Calculations on gaseous InH3(PMe3) (name: trihydrido(trimethylphosphine)indium) with r2SCAN-D4//ωB97X-D3(BJ) (remark: not checked against measurements) yield a vertical IE of 8.80 eV and an ionization energy (adiabatic, cation in loosely held pieces) of 6.76 eV.